Formula	Symmetry	experimental value	Method	Result
monoclinic chromium(III) sulfide	P21/m	-	r²SCAN shifted to the HSE06 gap	refractive index at 589 nm (at 26° from a) 3.67; refractive index at 589 nm (along b) 3.86; refractive index at 589 nm (at 39° from c) 4.12
C20H28S4	P-1	-	r²SCAN+rVV10	electron density of states mass 2.1 m_e; effective density of conduction states at 300 K 7.5e+19 per cm³; distance to the next conduction band 0.99 eV; hole mass 1.8 m_e; hole density of states mass 3.4 m_e; effective density of valence states at 300 K 1.5e+20 per cm³
FeAm2SbO7	Imma	-	r²SCAN+U	effective density of valence states at 300 K 1.5e+20 per cm³; distance to the next valence band of its spin 0.05 eV; distance to the valence top of the other spin 1.67 eV
MgPd2	I4/mmm	-	r²SCAN	interband ε2 (0.5 eV) 11; interband ε2 (0.75 eV) 8.3; interband ε2 (1 eV) 15; interband ε2 (1.25 eV) 15; interband ε2 (1.5 eV) 14; interband ε2 (2 eV) 12
hexagonal tantalum rhenium silicide (TaReSi)	P-62m	-	r²SCAN	permittivity at 633 nm (ε1) 21; permittivity at 633 nm (ε2) 18
triclinic RaSi7P10	P1	-	r²SCAN shifted to the HSE06 gap	refractive index at 589 nm (nearly perpendicular to the bc plane) 3.49; refractive index at 589 nm (nearly perpendicular to the ab plane) 3.54; refractive index at 589 nm (at 5° from b) 3.61
triclinic NaRh2(P2O7)2	P-1	-	HSE	computed band gap 0.00 eV
MgNiGe	I4/mmm	-	r²SCAN	quadrupole coupling size (Ni) 6.46 MHz; highest NQR line (Ni) 3.36 MHz; field gradient Vzz (Ge) 0.73 ×10²¹ V/m²; field gradient's asymmetry (Ge) 0.00; quadrupole coupling size (Ge) 3.44 MHz; highest NQR line (Ge) 0.574 MHz
trigonal potassium yttrium molybdenum oxide (KYMo2O8)	P-3m1	KYMo2O8 (orthorhombic, Pbcn): density 4.1 g/cm³ (directly measured)	r²SCAN	energy above hull 34 meV/atom; cohesive energy 5.85 eV/atom; density 3.31 g/cm³
cubic iron cobalt nitride (Fe7CoN2)	Fm-3m	-	r²SCAN	states at the Fermi level per eV per atom of its element (Fe 3d) 0.75; states at the Fermi level per eV per atom of its element (Co 3d) 1.06; states at the Fermi level per eV per atom of its element (N 2p) 0.084
orthorhombic cesium silver platinum oxide (Cs2AgPtO4)	Amm2	-	r²SCAN	mean electron effective mass 15.00 m_e
tetragonal Mg-Mo-Ir compound MgMo4Ir5	P4/mmm	-	r²SCAN	shear modulus 158 GPa; Young's modulus 398 GPa; Poisson ratio 0.26; density 15.4 g/cm³; hydrostatic bulk modulus 271 GPa; universal anisotropy index 0.57
orthorhombic strontium copper zirconium sulfide (Sr2CuZrS5)	Cmc21	-	r²SCAN	plasma frequency 1.71 eV; rms Fermi velocity 2.63 ×10⁵ m/s; resistivity times mean free path 46.5 ×10⁻¹⁶ Ω m²; lowest plasma frequency 0.38 eV; highest plasma frequency 2.51 eV; resistivity times mean free path along best axis 22.9 ×10⁻¹⁶ Ω m²
orthorhombic Sr-Pd-In compound SrPdIn3	Pnma	-	r²SCAN	mean Bader basin volume (Sr) 20.8 Å³; mean Bader basin volume (Pd) 23.1 Å³; mean Bader basin volume (In) 27.0 Å³
monoclinic thallium praseodymium samarium selenide (Tl3PrSm2Se6)	C2/m	-	r²SCAN+rVV10 shifted to the HSE06 gap	refractive index at long wavelengths 2.74; electronic permittivity 7.52; refractive index at 589 nm 3.02; birefringence at long wavelengths 0.047; birefringence at 589 nm 0.062; onset of direct absorption at 1 per μm 2.63 eV
LaInPo2	Amm2	-	HSE	computed least direct gap 0.39 eV; computed band gap with spin-orbit coupling 0.21 eV; computed least direct gap with spin-orbit coupling 0.25 eV